Simulation summary

- La2RhAuGa (P21/m): DFT-r2SCAN states at the Fermi level 0.75 per eV per atom